With HISS, we obtain for near-interfacial V_O in an amorphous SiO2/InGaZnO4 bilayer, both layers amorphous (0.8 Å into the a-InGaZnO4 from interface 1) (remark: one site in one model; one charge is only metastable; includes a wider rearrangement of the stack; an unsure charge correction; a lower structure may be missing; the same calculation in HSE06 missed its lab check) an Et − Ev (+2/+1), a-InGaZnO4 of 4.57 eV.
With r²SCAN, we obtain for carbon substituting for oxygen together with added hydrogen near the amorphous HfO2/amorphous InGaZnO4 interface (6.1 Å into the a-InGaZnO4 from interface 1) (remark: one site in one model; one charge is only metastable; the passivant doesn't stay bonded at the defect; includes a wider rearrangement of the stack; an unsure charge correction; its depth differs with its charge; the same calculation in HSE06 missed its lab check) an Et − Ev (+7/+5), a-InGaZnO4 of 2.53 eV and an Et − Ev (+5/+4), a-InGaZnO4 of 3.38 eV.
Calculations on N on O's site near the interface of amorphous Al2O3 on amorphous InGaZnO4 (6.5 Å into the amorphous InGaZnO4 from interface 1) with r²SCAN (remark: one site in one model; the glass itself may hold the carrier; includes a wider rearrangement of the stack; an unsure charge correction; its depth differs with its charge; the same calculation in HSE06 missed its lab check) yield an Et − Ev (+5/+3), a-InGaZnO4 of 1.16 eV and an Et − Ev (+5/+2), a-InGaZnO4 of 1.18 eV.